tetragonal InCuAu (I4mm), Cu-site Ni (Ni_Cu), 1 in 9
functional: MACE-MPA-0 (machine-learned potential)
ΔE_sub: 0.01 eV

tetragonal CuTi₂H₂ (I4/mmm), Cu-site Ni (Ni_Cu), 1 in 5
functional: r2SCAN+rVV10
ΔE_sub: -0.32 eV

chalcopyrite copper aluminium disulphide (I-42d), Cu-site Sb (Sb_Cu), 1 in 10
functional: optPBE-vdW
remark: doubtful: it includes the strain energy of another functional's geometry
ΔE_sub: 3.05 eV

orthorhombic Nb₅Si₃ (pentaniobium trisilicide) (Fmmm), Nb-site Ir (Ir_Nb) (site 1 of 3), 1 in 20
functional: HSE06
ΔE_sub: 0.44 eV

Cs2LiPO4 (Cmc21), Na substituting for Li, 1 in 4
functional: HSE06
ΔE_sub: 0.89 eV

C15 Cr₂Nb (Fd-3m), Cr-site In (In_Cr), 1 in 16
functional: HSE06
ΔE_sub: -0.06 eV

skippenite (Bi₂Se₂Te) (R-3m), Te-site Si (Si_Te), 1 in 7
functional: rVV10
ΔE_sub: 2.72 eV

monoclinic AgPt₂Mn (P2/m), Pt-site Au (Au_Pt), 1 in 16
functional: r2SCAN
ΔE_sub: 0.25 eV